PdAuSn6Sb2, slab cut parallel to the (100) plane, about 12 Å thick (on the ordered crystal's own axes), with Bi for the outermost Sn
functional: DFT-HSE06
density of states within about 0.2 eV of the Fermi level: 0.402 states/eV per atom

(0 0 1) HfPd8Al2 surface (Immm), 18.2 Å film
functional: DFT-r2SCAN
work function: 4.7 eV

Ta2W2MoS10, neutral sulfur vacancy (next to 1 Ta and 2 W) in a sheet, 30-atom cell, from the pure elements
functional: DFT-r2SCAN
formation energy: 3.3 eV

PdNi5Te8 (F-43m)
functional: DFT-HSE06
density of states within about 0.4 eV of the Fermi level: 0.433 states/eV per atom